Computed values

PET-OMat-S (machine-learned potential) run on chalcopyrite LGSe finished: ΔHf = -0.9 eV/atom
DFT (PBE) run on Nb2Co3Ge in #194 finished: volume per atom = 13 Å³/atom